Calculated properties

A surface Co atom (bonded to 9 Co, and to W of the adsorbate; 0.1 Å below the adsorbate-free surface's top heavy atom) beside the adsorbed product of the step WCl5 → WCl4* + Cl* on clean Co(0001) (coverage 1.19 per nm²) was studied in r²SCAN on r²SCAN+rVV10 geometries (remark: the program warned about the relaxation's electronic state; the product may have lower forms), where its ground-state q$_{Bader}$(Co) equals -0.27 e, its final-state partial charge on Co from Bader analysis, including the charge of the core hole equals -0.31 e, its local spin magnetic moment on Co in the ground state equals 1.29 μ_B and its Co local magnetic moment (spin part, with core hole) equals 0.18 μ_B.
Within r2SCAN, a Co atom occupying an Al lattice site (CoAl) in Al$_3$Ru$_2$ [I4/mmm, tetragonal] (the lowest of the inequivalent sites) is found to have a partial charge on cobalt from Bader analysis of -0.32 e, a Co magnetic moment of 1.94 μ_B, a trace of the relaxation volume tensor of -2.1 Å3, a shortest cobalt-ruthenium distance of 2.54 Å and a shortest cobalt-aluminum distance of 2.59 Å.
Within r²SCAN on r²SCAN+rVV10 geometries, a Co atom (bonded to 7 C) of intact adsorbed CoCp(CO)2 on hydroxylated m-ZrO$_2$(-111) slab with 4.5 bridge-bonded OH per nm² of surface (coverage 0.75 per nm²) is found to have a ground-state q$_{Bader}$(Co) of 0.57 e, a final-state partial charge on Co from Bader analysis, including the charge of the core hole of 0.47 e and a change in adsorbate Bader electron population from the ground state to the core-hole state (overestimates electron transfer) of 0.12.
Within r2SCAN, an extra Co atom in amorphous AlN (charge +1, mean over cells) (remark: a learned potential made the glass; a saddle is unconfirmed) is found to have a Bader charge of Co at the transition state of migration of 0.23 e, a net spin moment at the transition state of migration of 2 μ_B, a closest-atom distance from Co in the transition-state configuration for migration of 1.87 Å and an elastic strain energy of the glass network at the migration transition state of 2.20 eV.